Computed values

compound & functional & remark & result \\
\hline
the reaction CH3CHNHCH3* → CH3CNHCH3* + H* on Ru(10-15) & optB88-vdW//rev-vdW-DF2 & not checked against measurements & ΔE of reaction with adsorbates at infinite separation -0.04 eV \\
NH adsorbed on IrAl(110) exposing both Al and Ir atoms & rev-vdW-DF2 & - & net Bader charge of the adsorbate -1.26 e; ΔΦ_ads at an area of 1.02 nm² per adsorbate -0.33 eV; highest harmonic vibrational frequency of the adsorbate 3390 cm-1 \\